First-principles data

1. NaSnN [P6_3mc, no. 186]: r2SCAN n_o 2.893, index of refraction for c-polarized light 2.306
2. LiInSe2 [Pna2_1, no. 33]: r2SCAN n (E ∥ a) 2.310, refractive index n_b (E ∥ b) 2.278, index of refraction for c-polarized light 2.321 [experimental value: refractive index 2.4422 (single crystal, at 650 nm, greatest principal value, as-grown crystal, n_Z), refractive index 2.3486 (single crystal, at 1000 nm, greatest principal value, as-grown crystal, n_Z)]
3. chalcopyrite InAlAs2: r2SCAN n_o 3.141, index of refraction for c-polarized light 3.103
4. BaSrCa2Sb2O [I4mm, no. 107]: r2SCAN n_o 2.829, index of refraction for c-polarized light 2.649
5. InGaSiF6 [P3m1, no. 156]: r2SCAN n_o 1.705, index of refraction for c-polarized light 1.660
6. ZnIn2Se3S [P1, no. 1]: r2SCAN refractive index n for polarisation along θ = 56° from z, φ = −137° from x 2.536, refractive index n for polarisation along θ = 35° from z, φ = 57° from x 2.568, refractive index n for polarisation along θ = 83° from z, φ = −43° from x 2.576
7. SrCaAs2 [P-62m]: r2SCAN n_o 2.489, index of refraction for c-polarized light 3.281
8. Na(N2H4)2(BH4) [Cc, no. 9]: r2SCAN refractive index n for polarisation along θ = 23° from z, φ = 180° from x 1.524, refractive index n_b (E ∥ b) 1.528, refractive index n for polarisation along θ = 67° from z, φ = 0° from x 1.542
9. LiAsF6·3H2O [P6_3mc, no. 186]: r2SCAN and r2SCAN+rVV10 n_o 1.427, index of refraction for c-polarized light 1.403
10. BPS4 [I222, no. 23]: r2SCAN and r2SCAN+rVV10 n (E ∥ a) 2.405, refractive index n_b (E ∥ b) 1.891, index of refraction for c-polarized light 1.961
11. Ca2ZnSb2 [Cmc2_1, no. 36]: r2SCAN and r2SCAN+rVV10 n (E ∥ a) 3.373, refractive index n_b (E ∥ b) 3.324, index of refraction for c-polarized light 3.295
12. MgCdO2 [R3m, no. 160]: r2SCAN n_o 1.999, index of refraction for c-polarized light 1.994
13. Li2CdSiO4 [Pmn21]: r2SCAN n (E ∥ a) 1.775, refractive index n_b (E ∥ b) 1.705, index of refraction for c-polarized light 1.757
14. Sr3CaHf4O12 [Pm, no. 6]: r2SCAN refractive index n_b (E ∥ b) 2.016, refractive index n for polarisation along θ = 28° from z, φ = 0° from x 2.019, refractive index n for polarisation along θ = 62° from z, φ = 180° from x 2.027
15. BaCaMgP2 [Cmc21]: r2SCAN and r2SCAN+rVV10 n (E ∥ a) 2.737, refractive index n_b (E ∥ b) 2.755, index of refraction for c-polarized light 2.720
16. chalcopyrite MgGeP2: r2SCAN n_o 2.864, index of refraction for c-polarized light 2.963